rhodium iridium boride RhIrB (space group No. 11)
functional: r2SCAN
mean Bader basin volume V_Bader of Rh: 13.9 Å³
mean Bader basin volume V_Bader of Ir: 15.5 Å³
mean Bader basin volume V_Bader of B: 5.9 Å³

UNi4Zn (space group F-43m)
functional: r2SCAN
mean Bader basin volume V_Bader of U: 18.3 Å³
mean Bader basin volume V_Bader of Ni: 12.1 Å³
mean Bader basin volume V_Bader of Zn: 13.0 Å³

TiNbV intermetallic (space group No. 129)
functional: r2SCAN
mean Bader basin volume V_Bader of Ti: 12.9 Å³
mean Bader basin volume V_Bader of Nb: 20.4 Å³
mean Bader basin volume V_Bader of V: 16.5 Å³

Ni₆AuZn₂ intermetallic (space group No. 12)
functional: r2SCAN
mean Bader basin volume V_Bader of Ni: 11.2 Å³
mean Bader basin volume V_Bader of Au: 17.5 Å³
mean Bader basin volume V_Bader of Zn: 10.7 Å³

cesium thallium uranium telluride Cs₃TlU₂Te₆ (space group No. 12)
functional: r²SCAN+rVV10
mean Bader basin volume V_Bader of Cs: 40.8 Å³
mean Bader basin volume V_Bader of Tl: 32.1 Å³
mean Bader basin volume V_Bader of U: 23.6 Å³
mean Bader basin volume V_Bader of Te: 48.7 Å³

ZrNi₅ intermetallic (space group No. 191)
functional: r2SCAN
mean Bader basin volume V_Bader of Zr: 13.6 Å³
mean Bader basin volume V_Bader of Ni: 12.3 Å³

lithium gold sulfide Li₃AuS₂ (space group No. 72)
functional: r2SCAN
mean Bader basin volume V_Bader of Li: 3.6 Å³
mean Bader basin volume V_Bader of Au: 27.2 Å³
mean Bader basin volume V_Bader of S: 32.2 Å³

Pr2ReO5 (space group I4/m)
functional: r2SCAN
mean Bader basin volume V_Bader of Pr: 17.0 Å³
mean Bader basin volume V_Bader of Re: 13.2 Å³
mean Bader basin volume V_Bader of O: 14.1 Å³

MgIrSn (space group F-43m)
functional: r2SCAN
mean Bader basin volume V_Bader of Mg: 6.1 Å³
mean Bader basin volume V_Bader of Ir: 31.5 Å³
mean Bader basin volume V_Bader of Sn: 23.0 Å³

ordered Ba₁.₅Sr₀.₅Pd (space group No. 12)
functional: r²SCAN+rVV10
mean Bader basin volume V_Bader of Ba: 43.4 Å³
mean Bader basin volume V_Bader of Sr: 39.4 Å³
mean Bader basin volume V_Bader of Pd: 44.4 Å³

lithium thallium indium chloride Li₂TlInCl₆ (space group No. 148)
functional: r²SCAN+rVV10
mean Bader basin volume V_Bader of Li: 3.6 Å³
mean Bader basin volume V_Bader of Tl: 33.2 Å³
mean Bader basin volume V_Bader of In: 13.4 Å³
mean Bader basin volume V_Bader of Cl: 30.9 Å³

samarium cobalt boride SmCo₃B₂ (space group No. 191)
functional: r2SCAN
mean Bader basin volume V_Bader of Sm: 15.3 Å³
mean Bader basin volume V_Bader of Co: 11.2 Å³
mean Bader basin volume V_Bader of B: 8.6 Å³

TiPdAg intermetallic (space group No. 129)
functional: r2SCAN
mean Bader basin volume V_Bader of Ti: 12.2 Å³
mean Bader basin volume V_Bader of Pd: 19.3 Å³
mean Bader basin volume V_Bader of Ag: 17.2 Å³

Chevrel phase ErMo₆S₈
functional: r2SCAN
mean Bader basin volume V_Bader of Er: 15.8 Å³
mean Bader basin volume V_Bader of Mo: 13.2 Å³
mean Bader basin volume V_Bader of S: 22.0 Å³

Ag₅In₃ intermetallic (space group No. 15)
functional: r2SCAN
mean Bader basin volume V_Bader of Ag: 19.0 Å³
mean Bader basin volume V_Bader of In: 19.9 Å³

Cu₅Au₇Sn intermetallic (space group No. 44)
functional: r2SCAN
mean Bader basin volume V_Bader of Cu: 11.2 Å³
mean Bader basin volume V_Bader of Au: 19.2 Å³
mean Bader basin volume V_Bader of Sn: 19.4 Å³